Calculated properties

zirconium titanate(100) surface (Pmma, No. 51), 9.7 Å film; HSE06; IP: 7.41 eV